Simulation summary

formula & symmetry & system & functional & theoretical smallest direct gap [eV] \\
\hline
kieserite-type MgH2SeO5 & - & -1.5% axial strain in the [010] direction & HSE06@PBE & 5.444 \\
CsICl2 & R-3m & - & DFT (PBEsol) & 2.427 \\